Computed values

With time-dependent r²SCAN, we obtain for eta-Hf₃N₂ a main peak of electron energy loss by TDDFT of 20.9 eV.
Calculations on rhombohedral CdAlSbSe (#160) with strained cells' levels (r²SCAN, without spin-orbit coupling) yield an electrons' deformation potential of 3.4 eV.
With r²SCAN+rVV10, we obtain for the (01-12) surface of Ho2FeAl3 (R-3m) a work function of 3.57 eV.
With r²SCAN+rVV10, at 300 K with vibrations, we obtain for orthorhombic La₂InTe (#63) a volume at 300 K with vibrations by r2SCAN of 33.67 Å³ per atom.